DFT results

LaSe (Fm-3m, #225), on the lattice of LaS by PET-OMAD-S (machine-learned potential) → bulk modulus 112 GPa [measured: unstrained LaSe (Fm-3m): bulk modulus 74 GPa]
rock-salt KBr (Fm-3m) by PBEsol → bulk modulus 16 GPa [measured: bulk modulus 15 GPa]
InB3P4 (P-43m, #215) by PET-OMAD-S (machine-learned potential) → bulk modulus 125 GPa
TlNi2S2 (I4/mmm, #139) by PBEsol → bulk modulus 57 GPa